Computed values

HSE06+D3 gives PH2F3 in Cmcm (at 1 GPa) (remark: without LO-TO splitting) a top zone-centre optical mode of 2685 1/cm.